reaction [Cu(C6H5N3)(H2O)5]²⁺ ⇌ [Cu(C6H4N3)(H2O)4]⁺ + H2O + H⁺ in aqueous solution, ligand, in any protonation state: benzotriazole / ωB97M-V/C-PCM//B3LYP-D4 with no outer waters and a literature proton hydration energy (remark: the same calculation in ωB97M-V/SMD missed its lab check; a structure keeps a stray imaginary mode) / dissociation constant (pKa, 25 °C): 0.9
ionization of [Pd(NH3)(H2O)3]²⁺ in water to H⁺ and the conjugate base [Pd(NH3)(OH)(H2O)2]⁺ / ωB97M-V/SMD//B3LYP-D4 with 12 explicit outer waters plus a DLPNO-CCSD(T) correction found without them (remark: the same calculation in ωB97M-V/SMD missed its lab check; the method's mean absolute error on like measurements is 1.9 log units) / dissociation constant (pKa, 25 °C): 0.3
the aqueous equilibrium [In(C2H7NO)(H2O)4]³⁺ ⇌ [In(C2H7NO)(OH)(H2O)3]²⁺ + H⁺, ligand, in any protonation state: ethanolamine / ωB97M-V/SMD//B3LYP-D4 with no outer waters and a literature proton hydration energy (remark: this method missed its lab check; the method's mean absolute error on like measurements is 4.1 log units) / dissociation constant (pKa, 25 °C): -1.3 / standard reaction Gibbs energy at 25 °C: -7.5 kJ mol⁻¹
acid dissociation [Ti(C6H4O2)(OH)2(H2O)2] ⇌ [Ti(C6H4O2)(OH)3(H2O)]⁻ + H⁺ in water, ligand, in any protonation state: catecholate / PBE0-D3(BJ)/SMD//B3LYP-D4 with no outer waters and a literature proton hydration energy (remark: the same calculation in ωB97M-V/SMD missed its lab check; the method's mean absolute error on like measurements is 4.1 log units) / dissociation constant (pKa, 25 °C): 5.6
solution-phase equilibrium [Ge(OH)3(H2O)2]⁺ ⇄ [Ge(OH)4] + H⁺ + H2O (solvent: water) / r2SCAN-D4/SMD//B3LYP-D4 with 12 explicit outer waters (remark: the same calculation in ωB97M-V/SMD missed its lab check; the method's mean absolute error on like measurements is 2.6 log units) / dissociation constant (pKa, 25 °C): -0.9
[Mn(OH)2(H2O)4] = [Mn(OH)3(H2O)2]⁻ + H2O + H⁺ in water / r2SCAN-D4/SMD//B3LYP-D4 with 12 explicit outer waters (remark: the same calculation in ωB97M-V/SMD missed its lab check; the method's mean absolute error on like measurements is 2.6 log units) / dissociation constant (pKa, 25 °C): 10.5
aqueous equilibrium [In(C6H5N3)(H2O)5]³⁺ + H2O ⇌ [In(C6H4N3)(H2O)6]²⁺ + H⁺, ligand, in any protonation state: benzotriazole / ωB97M-V/SMD//B3LYP-D4 with no outer waters and a literature proton hydration energy (remark: this method missed its lab check; the method's mean absolute error on like measurements is 4.1 log units) / dissociation constant (pKa, 25 °C): 1.9 / standard reaction Gibbs energy at 25 °C: 10.8 kJ mol⁻¹
ionization of [Ga(NO3)(H2O)5]²⁺ in water to H⁺ and the conjugate base [Ga(NO3)(OH)(H2O)4]⁺, ligand, in any protonation state: nitrate / LC-ωPBE-D3(BJ)/SMD//B3LYP-D4 with no outer waters and a literature proton hydration energy (remark: the same calculation in ωB97M-V/SMD missed its lab check; the method's mean absolute error on like measurements is 4.1 log units) / dissociation constant (pKa, 25 °C): -0.6
acid dissociation equilibrium [In(NH2OH)(H2O)5]³⁺ ⇌ [In(NH2OH)(OH)(H2O)4]²⁺ + H⁺ in water, ligand, in any protonation state: hydroxylamine / PBE0-D3(BJ)/SMD//B3LYP-D4 with 12 explicit outer waters (remark: the same calculation in ωB97M-V/SMD missed its lab check; the method's mean absolute error on like measurements is 2.2 log units) / dissociation constant (pKa, 25 °C): 1.6
acid dissociation equilibrium [Ru(C2H3N3)(H2O)5]³⁺ ⇌ [Ru(C2H3N3)(OH)(H2O)4]²⁺ + H⁺ in water, ligand, in any protonation state: 1,2,4-triazole / ωB97M-V/C-PCM//B3LYP-D4 with no outer waters and a literature proton hydration energy (remark: the same calculation in ωB97M-V/SMD missed its lab check) / dissociation constant (pKa, 25 °C): -12.9
aqueous equilibrium [Ni(C4H5O6)(H2O)4]⁺ + H2O ⇌ [Ni(C4H4O6)(H2O)5] + H⁺, ligand, in any protonation state: L-tartrate / ωB97M-V/C-PCM//B3LYP-D4 with no outer waters and a literature proton hydration energy (remark: the same calculation in ωB97M-V/SMD missed its lab check) / dissociation constant (pKa, 25 °C): -1.2
reaction [Co(C2H8N2)(H2O)4]²⁺ ⇌ [Co(C2H8N2)(OH)(H2O)2]⁺ + H2O + H⁺ in aqueous solution, ligand, in any protonation state: ethylenediamine / ωB97M-V/C-PCM//B3LYP-D4 with no outer waters and a literature proton hydration energy (remark: the same calculation in ωB97M-V/SMD missed its lab check) / dissociation constant (pKa, 25 °C): 9.6
acid dissociation equilibrium [Ir(NH3)(H2O)5]³⁺ ⇌ [Ir(NH3)(OH)(H2O)4]²⁺ + H⁺ in water / ωB97M-V/SMD//B3LYP-D4 with no outer waters and a literature proton hydration energy (remark: this method missed its lab check; the method's mean absolute error on like measurements is 4.1 log units) / dissociation constant (pKa, 25 °C): -3.1 / standard reaction Gibbs energy at 25 °C: -17.5 kJ mol⁻¹
addition of H2O to aqueous [OsO4] with loss of H⁺ to form [OsO4(OH)]⁻ / PBE0-D3(BJ)/SMD//B3LYP-D4 with 12 explicit outer waters (remark: the same calculation in ωB97M-V/SMD missed its lab check; the method's mean absolute error on like measurements is 2.2 log units; a relaxation didn't converge) / dissociation constant (pKa, 25 °C): 11.1
acid dissociation [Cr(OH)(H2O)4]⁺ ⇌ [Cr(OH)2(H2O)3] + H⁺ in water / ωB97M-V/SMD//B3LYP-D4 with no outer waters and a literature proton hydration energy (remark: this method missed its lab check; the method's mean absolute error on like measurements is 4.1 log units) / dissociation constant (pKa, 25 °C): 9.5 / standard reaction Gibbs energy at 25 °C: 54.1 kJ mol⁻¹
ionization equilibrium [Pt(OH)3(H2O)]⁻ ⇌ H⁺ + [Pt(OH)4]²⁻ in water / r2SCAN-D4/SMD//B3LYP-D4 with 12 explicit outer waters (remark: the same calculation in ωB97M-V/SMD missed its lab check; the method's mean absolute error on like measurements is 2.6 log units) / dissociation constant (pKa, 25 °C): 8.3
acid dissociation [TiF2(OH)2(H2O)2] ⇌ [TiF2(OH)3(H2O)]⁻ + H⁺ in water / ωB97M-V/C-PCM//B3LYP-D4 with no outer waters and a literature proton hydration energy (remark: the same calculation in ωB97M-V/SMD missed its lab check) / dissociation constant (pKa, 25 °C): 7.1
ionization equilibrium [SbF(OH)5]⁻ ⇌ H⁺ + [SbOF(OH)4]²⁻ in water / ωB97M-V/SMD//B3LYP-D4 with 12 explicit outer waters (remark: this method missed its lab check; the method's mean absolute error on like measurements is 1.6 log units) / dissociation constant (pKa, 25 °C): 12.2 / standard reaction Gibbs energy at 25 °C: 69.5 kJ mol⁻¹
reaction [Zn(C3H4N2)(H2O)5]²⁺ ⇌ [Zn(C3H4N2)(OH)(H2O)3]⁺ + H2O + H⁺ in aqueous solution, ligand, in any protonation state: pyrazole / ωB97M-V/SMD//B3LYP-D4 with no outer waters and a literature proton hydration energy (remark: this method missed its lab check; the method's mean absolute error on like measurements is 4.1 log units) / dissociation constant (pKa, 25 °C): 6.7 / standard reaction Gibbs energy at 25 °C: 38.4 kJ mol⁻¹
the aqueous equilibrium [Cd(C3H4N2)(H2O)5]²⁺ ⇌ [Cd(C3H3N2)(H2O)5]⁺ + H⁺, ligand, in any protonation state: pyrazole / ωB97M-V/SMD//B3LYP-D4 with no outer waters and a literature proton hydration energy (remark: this method missed its lab check; the method's mean absolute error on like measurements is 4.1 log units) / dissociation constant (pKa, 25 °C): 8.1 / standard reaction Gibbs energy at 25 °C: 46.4 kJ mol⁻¹
solution-phase equilibrium [CeCl2(H2O)7]⁺ ⇄ [CeCl2(OH)(H2O)5] + H⁺ + H2O (solvent: water) / ωB97M-V/C-PCM//B3LYP-D4 with no outer waters and a literature proton hydration energy (remark: the same calculation in ωB97M-V/SMD missed its lab check) / dissociation constant (pKa, 25 °C): 6.0
the aqueous equilibrium [Hf(OH)2(H2O)6]²⁺ ⇌ [Hf(OH)3(H2O)4]⁺ + H2O + H⁺ / ωB97M-V/SMD//B3LYP-D4 with 12 explicit outer waters plus a DLPNO-CCSD(T) correction found without them (remark: the same calculation in ωB97M-V/SMD missed its lab check; the method's mean absolute error on like measurements is 1.9 log units) / dissociation constant (pKa, 25 °C): 1.3
solution-phase equilibrium [Zn(HO2)(H2O)5]⁺ ⇄ [Zn(HO2)(OH)(H2O)3] + H⁺ + H2O (solvent: water), ligand, in any protonation state: peroxide / ωB97M-V/SMD//B3LYP-D4 with no outer waters and a literature proton hydration energy (remark: this method missed its lab check; the method's mean absolute error on like measurements is 4.1 log units) / dissociation constant (pKa, 25 °C): 7.3 / standard reaction Gibbs energy at 25 °C: 41.5 kJ mol⁻¹
formation of [Ca(NH3)(OH)(H2O)4]⁺(aq) from [Ca(NH3)(H2O)7]²⁺(aq) with release of H⁺ and 2 H2O into solution / ωB97M-V/SMD//B3LYP-D4 with no outer waters and a literature proton hydration energy (remark: this method missed its lab check; the method's mean absolute error on like measurements is 4.1 log units) / dissociation constant (pKa, 25 °C): 13.0 / standard reaction Gibbs energy at 25 °C: 74.3 kJ mol⁻¹
acid dissociation [Si(H3SiO4)(OH)3] ⇌ [Si(H2SiO4)(OH)3]⁻ + H⁺ in water, ligand, in any protonation state: silicate / ωB97M-V/C-PCM//B3LYP-D4 with no outer waters and a literature proton hydration energy (remark: the same calculation in ωB97M-V/SMD missed its lab check) / dissociation constant (pKa, 25 °C): 11.6
the aqueous equilibrium [Ce(SO4)(H2O)7]⁺ ⇌ [Ce(SO4)(OH)(H2O)6] + H⁺, ligand, in any protonation state: sulfate / r2SCAN-D4/SMD//B3LYP-D4 with no outer waters and a literature proton hydration energy (remark: the same calculation in ωB97M-V/SMD missed its lab check; the method's mean absolute error on like measurements is 4.0 log units; Ce's f orbital was held fixed, which can move it by several kJ/mol) / dissociation constant (pKa, 25 °C): 9.4
aqueous deprotonation reaction [Ag(C6H5N3)(H2O)3]⁺ → [Ag(C6H4N3)(H2O)] + H⁺ + 2 H2O, ligand, in any protonation state: benzotriazole / r2SCAN-D4/SMD//B3LYP-D4 with 12 explicit outer waters (remark: the same calculation in ωB97M-V/SMD missed its lab check; the method's mean absolute error on like measurements is 2.6 log units) / dissociation constant (pKa, 25 °C): 2.4
the aqueous equilibrium [In(HSO4)(H2O)5]²⁺ ⇌ [In(SO4)(H2O)5]⁺ + H⁺, ligand, in any protonation state: sulfate / ωB97M-V/SMD//B3LYP-D4 with no outer waters and a literature proton hydration energy (remark: this method missed its lab check; the method's mean absolute error on like measurements is 4.1 log units) / dissociation constant (pKa, 25 °C): -9.1 / standard reaction Gibbs energy at 25 °C: -51.9 kJ mol⁻¹
the aqueous equilibrium [CdF2(H2O)4] ⇌ [CdF2(OH)(H2O)]⁻ + 2 H2O + H⁺ / LC-ωPBE-D3(BJ)/SMD//B3LYP-D4 with no outer waters and a literature proton hydration energy (remark: the same calculation in ωB97M-V/SMD missed its lab check; the method's mean absolute error on like measurements is 4.1 log units) / dissociation constant (pKa, 25 °C): 10.5
reaction [Cd(H2O)7]²⁺ ⇌ [Cd(OH)(H2O)5]⁺ + H2O + H⁺ in aqueous solution / PBE0-D3(BJ)/SMD//B3LYP-D4 with 12 explicit outer waters (remark: the same calculation in ωB97M-V/SMD missed its lab check; the method's mean absolute error on like measurements is 2.2 log units) / dissociation constant (pKa, 25 °C): 4.4
the aqueous equilibrium [VOF(OH)2] ⇌ [VO2F(OH)]⁻ + H⁺ / PBE0-D3(BJ)/SMD//B3LYP-D4 with 12 explicit outer waters (remark: the same calculation in ωB97M-V/SMD missed its lab check; the method's mean absolute error on like measurements is 2.2 log units; a species often fell apart among outer waters) / dissociation constant (pKa, 25 °C): -0.2
ionization of [GaCl(H2O)5]²⁺ in water to H⁺ and the conjugate base [GaCl(OH)(H2O)4]⁺ / r2SCAN-D4/SMD//B3LYP-D4 with no outer waters and a literature proton hydration energy (remark: the same calculation in ωB97M-V/SMD missed its lab check; the method's mean absolute error on like measurements is 4.0 log units) / dissociation constant (pKa, 25 °C): -1.0